chalcopyrite Ga0.5Al0.5As (I-42d), Al(Ga) center, in the growth limit that most favours this defect; r2SCAN with HSE06 band edges; formation energy (EF = Eg/2): -0.01 eV